Calculated properties

With DFT-r2SCAN, we obtain for rhombohedral SrTiH4 (R-3m, no. 166) (external pressure of 4 GPa) a softest optical mode frequency at q = 0 (negative if unstable) of 133.8 1/cm.

With PET-MAD-S 1.6 (machine-learned potential), we obtain for monoclinic Cd6STeSe4 (C2/m, no. 12) a softest optical mode frequency at q = 0 (negative if unstable) of 23.57 1/cm.

Calculations on orthorhombic Ta3Nb2Ru3 (Cmmm, no. 65) with PET-OMat-S (machine-learned potential) yield a softest optical mode frequency at q = 0 (negative if unstable) of 98.82 1/cm.

Calculations on tetragonal NbCu2Al (P4/mmm, no. 123) with DFT-PBEsol yield a softest optical mode frequency at q = 0 (negative if unstable) of 150.3 1/cm.

With MACE-MPA-0 (machine-learned potential), we obtain for monoclinic Ir2Bi5O12 (C2/m, no. 12) a softest optical mode frequency at q = 0 (negative if unstable) of 39.94 1/cm.

With DFT-PBEsol, we obtain for rhombohedral CdTiCl6 (R-3, no. 148) a softest optical mode frequency at q = 0 (negative if unstable) of 56.91 1/cm, an onset energy of strong light absorption (abs. coeff. 10/μm) of 2.086 eV, a R at 589 nm of 32.58 %, a 589 nm refractive index of 3.572, an extinction coefficient k at 589 nm of 0.538 and a 193 nm refractive index of 1.369.

Calculations on tetragonal Sc4PSe3 (I4/mmm, no. 139) with DFT-PBEsol yield a softest optical mode frequency at q = 0 (negative if unstable) of 90.90 1/cm.

Calculations on orthorhombic Mg4NiRhFe2Sb4 (I222, no. 23) with PET-OMat-S (machine-learned potential) yield a softest optical mode frequency at q = 0 (negative if unstable) of 74.36 1/cm.